Computed values

SOGGA11 gives Al1 Cu1 Pt1 Ti2 [Amm2, orthorhombic] (remark: doubtful: it includes the strain energy of another functional's geometry) a mixing enthalpy with respect to I4mm Ti2CuAl2 and I4mm Ti2CuPt2 of -47.44 meV/atom.